Calculated properties

cubic VBa2Cl6 [Fm-3m]
functional: GGA-PBE
formation energy: -2.08 eV per atom